With DFT (PBEsol), we obtain for CaF6HgSr (space group Imm2) a static dielectric constant of 9.

With HSE06 hybrid DFT, we obtain for Cu3S2TaTe2 (space group Cmm2) (-1.5% uniaxial strain along [010]) a calculated band gap of 2.0 eV.

Calculations on CaMgTl2Cl6 (space group R-3) with DSH yield a calculated band gap of 6.5 eV.

Calculations on BIn2P3 (space group I-4m2) (+3% uniaxial strain along [001]) with r2SCAN meta-GGA yield an energy relative to the unstrained cell of 6.904 meV/atom and a uniaxial stress, positive in tension of 3.765 GPa.

With r2SCAN+D3(BJ)-ATM, we obtain for Cu8NbTaTi2 (space group C2/m) a formation energy of -0.1 eV per atom.

With r2SCANh, we obtain for As2B3Sb (space group Imm2) (+2.4% biaxial strain in the (010) plane) a calculated smallest direct gap of 2.039 eV.

With M06-SX, we obtain for AcNa2S4Y (space group P2/m) a calculated smallest direct gap of 3.726 eV.

With r2SCAN0, we obtain for InGaAl4Sb6 (space group P3m1) a calculated band gap of 1.6 eV.

Calculations on SrNb2O6 (space group C2/m) with r2SCAN meta-GGA yield a mean electron effective mass of 1.15 electron masses.

With HSE06 hybrid DFT, we obtain for Ba2CoGa (space group R3m) (+1% uniaxial strain along [11-20]) (remark: without LO-TO splitting) a highest zone-center phonon frequency of 168 cm⁻¹.

With SevenNet-l3i5 (machine-learned potential), we obtain for CdHgTe4Zn2 (space group P-4m2) a lowest optical phonon at the zone centre (negative if imaginary) of 28.13 cm⁻¹.

Calculations on Sb2Ga3BP6 (space group Pmm2) with rev-vdW-DF2 (remark: doubtful: it includes the strain energy of another functional's geometry) yield a formation energy of 0.0 eV per atom.

Calculations on YGaO3 (space group R32) with DD-RSH-CAM+SOC yield a calculated smallest direct gap of 6.450 eV.

With PBEsol+D3(BJ)-ATM, we obtain for Cd4SSe2Te (space group P-4m2) a lowest optical phonon at the zone centre (negative if imaginary) of 28.00 cm⁻¹.

Calculations on Al4HfSc (space group F-43m) with HSE06 hybrid DFT yield a calculated band gap of 0.0 eV.

Calculations on zinc-blende MgSe (space group F-43m) (+3% biaxial strain in the (001) plane, other dimensions held) with r2SCAN meta-GGA (remark: without LO-TO splitting) yield a highest zone-center phonon frequency of 249 cm⁻¹.

Calculations on LiTiTe2 (space group P-3m1) (on the lattice of LiScTe2) with DFT (PBEsol) yield a density of states within about 0.2 eV of the Fermi level of 0.474 states/eV per atom, a mean Fermi velocity of 1.522 10⁵ m/s, a spin polarisation near the Fermi level of 75.53 % and a largest spin moment on one atom of 0.902 μB.

Calculations on C2GeSi5 (space group Pmm2) with LAK yield a calculated smallest direct gap of 0.454 eV.

Calculations on GaInPSb (space group P2221) with r2SCAN meta-GGA yield a shear modulus (Hill average) of 33.13 GPa, a Young's modulus (Hill average) of 83.68 GPa, a Poisson's ratio (Hill average) of 0.263, a Vickers hardness (empirical estimate) of 5.002 GPa, a longitudinal speed of sound in a polycrystal of 4.473 km/s and a transverse speed of sound in a polycrystal of 2.537 km/s.

Calculations on Ti2C (space group P42/mnm) (on the lattice of Zr2C) with DFT-LDA yield a density of states within about 0.2 eV of the Fermi level of 0.895 states/eV per atom.

Calculations on CGe4Si (space group P3m1) (+0.75% uniaxial strain along [1-100]) with DFT-LDA yield a calculated band gap of 0.0 eV.

With HSE06 hybrid DFT, we obtain for Cd2OSe (space group Fdd2) a calculated band gap of 0.8 eV.

Calculations on ZrV5Sn2 (space group P-4m2) with r2SCAN+SOC yield a calculated band gap of 0.0 eV.

Calculations on SiSSe (space group C2/m) (-4.5% biaxial strain in the (001) plane, other dimensions held) with SevenNet-0+D3(BJ) (machine-learned potential) yield an energy relative to the unstrained cell of 19.57 meV/atom and a mean in-plane stress, positive in tension of -3.197 GPa.

Calculations on AlIn2N4Y (space group Pm) with DFT (PBEsol) (remark: doubtful) yield a mean electronic relative permittivity of 6.931 and a long-wavelength refractive index (mean over directions) of 2.633.

With DD-RSH-CAM, we obtain for Cs2I2ORb2 (space group I4/mmm) a calculated band gap of 4.1 eV.

With HSE06 hybrid DFT, we obtain for CdIn2O6Zn2 (space group R3m) (at 10 GPa) a volume of 13 Å³ per atom.

Calculations on AsAuRb2 (space group Cmcm) with DFT-LDA yield a transverse speed of sound in a polycrystal of 1.387 km/s and an elastic Debye temperature of 149.3 K.

With DFT (PBEsol), we obtain for Br2ClIn2K (space group I4/mmm) (remark: without LO-TO splitting) a highest zone-center phonon frequency of 129 cm⁻¹.

With DFT-LDA, we obtain for TaO (space group P4/nmm) (+1.2% uniaxial strain along [001]) a density of states within about 0.2 eV of the Fermi level of 0.600 states/eV per atom, a mean Fermi velocity of 4.258 10⁵ m/s, an energy relative to the unstrained cell of 1.450 meV/atom and a uniaxial stress, positive in tension of 3.235 GPa.

Calculations on Ag2BGaS3Se (space group P1) with r2SCAN+D3(BJ) yield a calculated band gap of 2.0 eV.

Calculations on Sn3Ge8Pb (space group P3m1) (-0.75% biaxial strain in the (11-20) plane) with r2SCAN+rVV10 yield an energy relative to the unstrained cell of 1.275 meV/atom and a mean in-plane stress, positive in tension of -1.022 GPa.